monoclinic hafnium copper silicide Hf<sub>4</sub>CuSi<sub>4</sub> (space group C2/m, no. 12), structure optimized with r2SCAN, axes chosen so that a > c > b | LAK | product ρλ of resistivity and mean free path (constant mean free path, from the conductivity's mean over directions) 21.3 ×10⁻¹⁶ Ω m²
amorphous multicomponent oxide with In, Ga and Zn cations in a mole ratio of 1:2:1, O atom (neighbours Ga at 1.85 Å (which has 4 O), Ga at 1.88 Å (4 O), Zn at 2.05 Å (5 O); 2.89 Å from the defect) at an O vacancy holding one H (charge 0; as H on metal; the missing O was bonded to 1 In and 2 Ga; nearest metals In at 1.7 Å, Ga at 1.8 Å, In at 2.7 Å, Ga at 2.8 Å and Ga at 3.3 Å) | LAK on r²SCAN geometries (remark: a learned potential made the glass; it may ionize in a larger cell; this form is never the stable one in HSE06) | net s spin on the atom (in its PAW sphere) 0.011 electrons | net p spin on the atom (in its PAW sphere) 0.062 electrons
bare TiN(100), ordered monolayer of the phosphonic acid C6H7O3P (R-PO(OH)2 → RPO3H* + ½ H2, R = phenyl), 3.74 molecules per nm², 1 per cell | BEEF-vdW on rev-vdW-DF2 geometries (remark: not checked against measurements) | reaction energy per molecule (from the uncoated surface and the gas, negative if favourable) -2.92 eV | work function of the uncoated surface 3.15 eV
otherwise Br-covered Si(001)-2×1, reaction Si2H6(g) → Si2H5* + H* (dissociative adsorption) at the two atoms of one dimer (bare Si and bare Si), 2.36 nm² cell | transition-state theory on rev-vdW-DF2//r²SCAN+rVV10 (remark: r2SCAN+rVV10 missed its lab check on barriers) | log10 of the rate constant of crossing the barrier in s⁻¹ (from the adsorbed state, 800 °C) 11.4 | log10 of the rate constant of crossing the barrier in s⁻¹ (from the adsorbed state, 1000 °C) 11.5
reaction Ni(iPr-dad)2(g) + 2/3 Si3H8(g) → NiSi2(s) + 4 CH3C(CH2)NH2(g) + 2 C2H4(g) + 2/3 H2(g), iPr-dad: 1,4-diisopropyl-1,4-diazabutadiene | optB88-vdW//rev-vdW-DF2 (remark: this method missed its lab check, putting depositions too far uphill) | electronic reaction energy 0.85 eV | reaction free energy with each gas at 1 bar (200 °C) -3.19 eV | reaction free energy with each gas at 1 bar (300 °C) -4.03 eV | reaction free energy with each gas at 1 bar (400 °C) -4.86 eV
gaseous WCl5(OH2)⁻, triplet, anion of: aquapentachlorotungsten | ωB97X-D3(BJ) | zero-point energy 0.864 eV
gas-phase dissociative electron attachment e⁻ + Ag(Me-amd) → Ag⁻ + Me-amd, Me-amd: N,N'-dimethylacetamidinato | PBE0-D3(BJ)//ωB97X-D3(BJ) (remark: not checked against measurements) | thermochemical threshold energy at 0 K 0.62 eV
beta-silicon nitride (space group P6<sub>3</sub>/m, no. 176), complex formed by silicon-site carbon and nitrogen-site oxygen, charge -1, C1 symmetry, local vibrational mode: the 2nd highest of 2, mainly a stretch of Si-C, in a phonon gap | DFT-r2SCAN (remark: may lie within the host's longitudinal optical band) | share of the mode's kinetic energy (on an N 1.51 Å from the defect's C) 0.18 | share of the mode's kinetic energy (on the defect's C) 0.17 | share of the mode's kinetic energy (on a nearby Si, the higher in share of 2 such) 0.09 | share of the mode's kinetic energy (on a nearby Si, the lower in share of 2 such) 0.08 | share of the mode's kinetic energy (on a nearby N) 0.08 | share of the mode's kinetic energy (on an N 1.54 Å from the defect's C) 0.06
disordered RuO<sub>2</sub> on Ru(0001) with an OH density of 3.8 nm⁻² (ruthenium native-oxide model), reaction O-H* + Hf(NMe2)4 → O-Hf(NMe2)3* + HNMe2 (Hf(NMe2)4 = tetrakis(dimethylamido)hafnium) at a full inhibitor layer of acetic acid (bound by AcOH + OH* → C2H3O2* + H2O; 3.8 per nm²), less one molecule per cell,, cell footprint 1.57 nm² | optB88-vdW//r²SCAN+rVV10 (remark: not checked against measurements; its electronic state is in doubt; one patch of a glass that a learned potential made; other bonds change too; the reference layer relaxed to a lower form) | reaction energy (from the separated reactants to the adsorbed products) -2.42 eV | reaction energy (from the separated reactants to the separated products) -2.59 eV
O vacancy at the 180° domain wall on (010) in polar orthorhombic (Pca2₁) HfO<sub>2</sub>, defect of charge +2 at the 3-coordinated O site (0.25, 0.75, 0.25) in paraelectric parent coordinates, one per 106 Å² of wall, tetragonal pattern unreversed, polar layers unshifted, oxygen staying within its cation tetrahedron as the wall advances | HSE06 on r²SCAN+rVV10 geometries (remark: not checked against measurements) | barrier for the same area of wall without the defect 0.504 eV
zinc-blende InAs (space group F-43m), F on As's site | r²SCAN+rVV10 | distance from the F atom to its nearest neighbour, In (charge +2) 2.25 Å | displacement of the F atom from the lattice site (charge +2) 0.75 Å | distance from the F atom to its nearest neighbour, In (charge 0) 2.24 Å | displacement of the F atom from the lattice site (charge 0) 1.10 Å
F-atom loss on electron ionization of gaseous GeF<sub>2</sub>Br<sub>2</sub> (products: GeFBr<sub>2</sub>⁺ + F + 2 e⁻) | ωB97M-V//ωB97X-D3(BJ) (remark: not checked against measurements) | thermochemical threshold energy at 0 K 13.59 eV